| Compound | Case | Theory | Remark | Result |
|---|---|---|---|---|
| W | substitutional In | DFT-PBEsol | this method missed its lab check | isotropic principal value of the elastic dipole (positive if it expands the crystal) 6.7 eV |
| the Σ41 (443)[1-10] symmetric tilt grain boundary in diamond-cubic Si | - | DFT-r2SCAN | - | shortest Si-Si distance 2.28 Å |